Simulation summary

[DD-RSH-CAM with spin-orbit coupling] ZrSnO4 [P2/c, no. 13]: calculated electronic band gap = 5.2 eV
[DD-r2SCANH] CaSc2O4 [Pnma]: calculated electronic band gap = 6.2 eV
[GW (G0W0 from r2SCAN)] Th3P4-type titanium(IV) nitride [I-43d, no. 220]: calculated electronic band gap = 0.9 eV [observed: Ti3N4 (phase not stated): optical gap = 0.93 eV]
[DFT-HSE06] potassium carbide [I4_1/acd, no. 142]: calculated electronic band gap = 4.5 eV
[GW (G0W0 from r2SCAN)] InGe2Te [P-3m1, no. 164], start: r²SCAN: calculated electronic band gap = 0.5 eV
[DFT-HSE06] Fe2CoAs2P4 [P2_1/c, no. 14]: calculated electronic band gap = 1.0 eV
[DD-r2SCANH with spin-orbit coupling] PbTi2SnO6 [R3m, no. 160]: calculated electronic band gap = 3.0 eV
[DFT-HSE06] Au3ScO6 [C2/m, no. 12]: calculated electronic band gap = 2.5 eV